DFT results

Task: estimate the r²SCAN result for Y3GaN2 (space group P63/mmc).
Answer: reflectance (450 nm) 31 %, reflectance (550 nm) 39 %, reflectance (633 nm) 50 % and reflectance (650 nm) 52 %

Task: estimate the r²SCAN result for the 121Sb Mössbauer spectrum of CaRh5Sb2 (space group Immm).
Answer: isomer shift against InSb (Sb) 2.33 mm/s, quadrupole coupling (Sb) -5.49 mm/s, field gradient Vzz (Sb) 12.5 ×10²¹ V/m² and field gradient's asymmetry (Sb) 0.65

Task: estimate the r²SCAN result for TiMnRhGe (space group F4̄3m, #216).
Answer: bulk over shear modulus 1.91, longitudinal sound speed 6.55 km/s, transverse sound speed 3.64 km/s, mean sound speed 4.06 km/s, Debye temperature 512 K and minimum lattice thermal conductivity 1.4 W/(m K)

Q: What does r²SCAN give for Sc3Ir2Sn (space group P4/mmm)?
A: The bulk modulus is 116 GPa.

Q: What does r2SCAN+U give for NaLi₂UCl₆ (space group R3, #146)?
A: The mean Bader charge (Na) is 0.89 e, the mean Bader charge (Li) is 0.92 e, the mean Bader charge (U) is 2.14 e and the mean Bader charge (Cl) is -0.81 e.

Task: estimate the r2SCAN+rVV10 result for NaScGa₂Cl₆ (space group P2₁/c, #14).
Answer: nearest neighbours (Sc–Cl) 2.48 Å, nearest neighbours (Na–Cl) 2.74 Å and nearest neighbours (Ga–Cl) 2.85 Å

Q: What does r²SCAN give for La₂CoPd₃As₄ (space group P4̄m2, #115)?
A: The plasma frequency is 3.04 eV, the rms Fermi velocity is 5.17 ×10⁵ m/s, the resistivity times mean free path is 29.0 ×10⁻¹⁶ Ω m², the lowest plasma frequency is 1.72 eV, the highest plasma frequency is 3.52 eV and the resistivity times mean free path along best axis is 21.6 ×10⁻¹⁶ Ω m².

Task: estimate the r²SCAN result for FeCo2Ni (space group P4/mmm).
Answer: states at the Fermi level 0.71 per eV per atom

Q: What does r²SCAN give for Ba₂InGe₂ (space group C2/m, #12)?
A: The mean Bader charge (Ba) is 1.18 e, the mean Bader charge (In) is -0.39 e and the mean Bader charge (Ge) is -0.98 e.

Q: What does r²SCAN give for BaAg₂ZnSn (space group Imm2, #44)?
A: The states at Fermi level with spin-orbit coupling is 0.32 per eV per atom.

Q: What does r²SCAN give for Mg₂Cu₃Ge (space group R3̄m, #166)?
A: The colour CIELAB (L*) is 87, the colour CIELAB (a*) is 2, the colour CIELAB (b*) is 5 and the colour CIELAB (C*) is 6.

Task: estimate the r2SCAN+rVV10 result for C₁₀H₈Cu₃I₃N₂S (space group P1̄, #2).
Answer: electron density of states mass 6.0 m_e, effective density of conduction states at 300 K 3.7e+20 per cm³, distance to the next conduction band 0.00 eV, hole mass 7.2 m_e, hole density of states mass 10 m_e and effective density of valence states at 300 K 8.5e+20 per cm³